Simulation summary

* calcium zinc platinum oxide Ca$_{2}$ZnPtO$_{6}$ in P2$_{1}$/c: r²SCAN density of electronic states at ε$_{F}$ 0.42 per eV per atom
* intermetallic ZrCu$_{8}$In$_{3}$ in R3m: r²SCAN density of electronic states at ε$_{F}$ 0.27 per eV per atom
* Y4BiAsTe2 in P2/m: r²SCAN+rVV10 density of electronic states at ε$_{F}$ 0.41 per eV per atom
* Sc4ZrNi5 in P4/mmm: r²SCAN density of electronic states at ε$_{F}$ 0.73 per eV per atom